Computed values

At the MS2 level, GaBN2 (space group P3m1) shows an effective mass of electrons of 0.34 m_0. According to PBE, Ca2SnTiO6 (space group Amm2) has an effective mass of electrons of 1.21 m_0. According to r²SCAN, Li4Cl3Br (space group C2/m) (+2.4% biaxial strain in the (010) plane) has an effective mass of electrons of 0.46 m_0. At the PBEsol level, Pb2HfSnO6 (space group Pmm2) shows an effective mass of electrons of 0.34 m_0.